First-principles data

We ran HISS on the Li_Zn–Li_Zn complex in IGZO (InGaZnO4) (P2/m) (ordered cation arrangement, net magnetization 0 μB (q = 0), 1 μB (q = -1), local-minimum rather than ground-state structure for q = -1) (remark: one vibration describes it poorly; such values missed their lab check) and found that its effective vibrational quantum ħΩ at charge 0 along the generalized coordinate Q between charge states 0 and -1 is 79 meV and its effective vibrational quantum ħΩ at charge -1 along the generalized coordinate Q between charge states 0 and -1 is 44 meV.
When the Bi_Ge–C_Ge complex in germanium (Ge) (at the measured lattice, charge 0, spin 1/2, about C3v symmetry, nucleus: Ge with 4 Ge at 2.45 Å, 8.37 Å from the atom with the most spin, mean of 3 alike) is calculated with HSE06 (remark: the isotropic part lacks core polarization), the ⁷³Ge isotropic HF parameter a is -11.1 MHz and the ⁷³Ge anisotropic hf coupling A_aniso (A∥ = A_iso + 2A_aniso) is -0.64 MHz.